Calculated properties

tetragonal Ba2Au5SbAs2 (P-4m2) by DFT (r2SCAN) (remark: doubtful: the cell and its end members may not have kept one structure) -> energy of mixing ΔE_mix (reference states: Ba2Au5As3 and Ba2Au5Sb3, both in space group P-4m2) 21.38 meV atom⁻¹